Simulation summary

When SiCl3OCH(CH2N(CH3)2)(CH3) on the Ni-terminated δ-Ni2Si(100) surface (b < a < c) is calculated with rev-vdW-DF2 (remark: this method missed its lab check on binding energies), the harmonic free energy of adsorption at 10 Pa (200 °C) is -0.25 eV, the harmonic free energy of adsorption at 10 Pa (300 °C) is 0.05 eV and the harmonic free energy of adsorption at 10 Pa (400 °C) is 0.35 eV.